r2SCAN run on AlHf3N2 [P63/mmc], (10-10) surface finished: workfunction = 3.4 eV
r2SCAN run on hexagonal LaPd₅ [P6/mmm, No. 191], (112̄2) surface finished: workfunction = 4.2 eV